First-principles data

Ru$_2$Te$_3$ in R-3; AM05; average DOS within approximately ±0.4 eV of the Fermi level: 0.733 states/eV per atom
La$_2$Ni$_2$GeSi in P-6m2, substitutional Co on the Ni site (Co$_{Ni}$) (next to 3 Ge), 1 of 8 replaced; BLYP; average DOS within approximately ±0.4 eV of the Fermi level: 0.929 states/eV per atom
SrRhSn in P4/nmm, neutral missing Sn atom (v$_{Sn}$), simulation box of 24 atoms; hybrid DFT (HSE06); average DOS within approximately ±0.4 eV of the Fermi level: 0.550 states/eV per atom
Ti$_6$PdAu in Pm-3, neutral missing Ti atom (v$_{Ti}$), simulation box of 32 atoms; OFR2; average DOS within approximately ±0.4 eV of the Fermi level: 1.257 states/eV per atom
Nb$_{10}$SeO$_3$ in Amm2; r²SCAN+D3(BJ) (remark: doubtful); average DOS within approximately ±0.4 eV of the Fermi level: 0.668 states/eV per atom
TiPd4Al3 in R-3m; mBEEF; average DOS within approximately ±0.4 eV of the Fermi level: 0.467 states/eV per atom
IrNiCuAg$_4$ in Cm; hybrid DFT (HSE06); average DOS within approximately ±0.4 eV of the Fermi level: 0.419 states/eV per atom; mixing enthalpy with respect to Cm IrNiCu$_5$ and Cm IrNiAg$_5$: 38.62 meV/atom
EuPt$_4$In in F-43m; MS1; average DOS within approximately ±0.4 eV of the Fermi level: 1.487 states/eV per atom; spin polarisation near the Fermi level: 74.98 %; largest on-site spin moment: 6.409 μB